Calculated properties

According to r2SCAN on HSE06 geometries, the As_N–Fᵢ pair in hexagonal gallium(III) nitride (charge 0, spin 1/2, about Cs symmetry, nucleus: Ga with 3 N at 1.93 to 1.95 Å, 1 F at 2.15 Å and 1 As at 2.40 Å, 2.4 Å from the atom with the most spin) (remark: this charge is never the stable one) has a ⁶⁹Ga quadrupolar coupling constant CQ of 36.8 MHz and a spin density integrated over the atom's Voronoi cell of 0.050 electrons.
According to HSE06, Ca_Ga in β-gallium(III) oxide (space group C2/m, No. 12) (charge +1, spin 1, on the Ga site with 6 O at a mean 2.00 Å, about C1 symmetry, nucleus: Ga with 4 O at 1.81 to 1.91 Å, 1.91 Å from the atom with the most spin) has a ⁶⁹Ga quadrupolar coupling constant CQ of 37.7 MHz, an asymmetry parameter η of 0.18, a spin density integrated over the atom's Voronoi cell of -0.005 electrons, a net s-electron spin within the atom's projector augmented-wave sphere of -0.004 electrons, a PAW-sphere p spin population of the atom of -0.009 electrons and an atomic d spin population ρd (PAW sphere) of 0.005 electrons.